Calculated properties

r²SCAN gives a Mg atom occupying a Hf lattice site (Mg_Hf) in monoclinic HfO2 in P2_1/c (with 12.5% magnesium) a unit cell dimension a of 5.197 Å, a cell parameter along the b axis of 5.129 Å, a unit cell dimension c of 5.247 Å, a mean dopant-site bond length (CN = 7) of 2.176 Å and an atomic volume change ΔΩ/Ω_0 of -0.444 %.
r²SCAN predicts that a Tl atom occupying an In lattice site (Tl_In) (site 1 of 2) in In3Rh4Mg in I4/mmm (with 8.33% thallium) has a unit cell dimension a of 4.497 Å, a unit cell dimension c of 12.72 Å, a mean dopant-site bond length (CN = 8) of 2.776 Å and an atomic volume change ΔΩ/Ω_0 of 0.456 %.